Compound	Symmetry	System	Method	Remark	Mass-weighted displacement ΔQ between the charge states (+5/+4) [amu^½ Å]	Largest displacement of an atom between the charge states (+5/+4) [Å]
monoclinic HfO₂	P2₁/c	sulfur dopant on an oxygen site (S_O), at the O site with 3 Hf neighbors (average distance 2.08 Å), spin moment 1 μB in the +5 charge state and 0 μB in the +4 charge state	DD-r²SCAN	it has rearranged away from the named sites; one charge is never the lowest (negative U); the same atoms are lower as another defect; an unsure charge correction	4.54	0.36